DFT results

1. ScP (F-43m): HSEsol calculated smallest direct gap 2.33 eV, density 2.48 g/cm3, energy relative to the most stable decomposition products 613 meV/atom; vs experiment: ScP (Fm-3m): band gap 1.1 eV (p to d gap); ScP (NaCl type, Fm-3m): density 3.365 g/cm³ (powder, x-ray density)
2. B3 magnesium telluride, temperature: 300: Boltzmann equation in PET-MAD, on a structure that the potential relaxed and DFT didn't orientationally averaged κph at T = 300 K from the BTE with MLIP force constants 17.08 W/mK, largest principal value of the lattice thermal conductivity tensor at 300 K (machine learning interatomic potential, phonon BTE) 17.08 W/mK, lattice thermal conductivity along the least conductive direction at 300 K (BTE, machine-learned potential) 17.08 W/mK, ratio of largest to smallest principal lattice thermal conductivity at 300 K from the phonon Boltzmann equation with a machine-learnt potential 1.00, MLIP-BTE average κ_lat at 300 K with no isotope scattering 17.91 W/mK, mode-averaged relative phonon linewidth ⟨Γ/ω⟩ (MLFF + BTE, 300 K) 0.87 %